{"compound": "MgCu2SnSe3Te", "space_group": "Cm", "method": "GGA-PBEsol", "lowest optical phonon at the zone centre (negative if imaginary) [cm⁻¹]": 48.17}
{"compound": "Si5CGe4", "space_group": "I-4m2", "system": "+3.6% shear strain between [110] and [001]", "method": "r²SCAN", "lowest optical phonon at the zone centre (negative if imaginary) [cm⁻¹]": 84.66}